DFT results

| Compound | Space group | Theory | Result |
|---|---|---|---|
| C<sub>8</sub>H<sub>5</sub>N<sub>4</sub>NaO<sub>4</sub> | #2 | r2SCAN+rVV10 | nearest neighbours (O–H) 0.97 Å; nearest neighbours (N–H) 1.03 Å; nearest neighbours (C–N) 1.16 Å; nearest neighbours (C–O) 1.21 Å; nearest neighbours (C–C) 1.39 Å; nearest neighbours (Na–O) 2.36 Å |
| La3Mg4In4 | Immm | DFT (r2SCAN) | computed band gap 0.00 eV |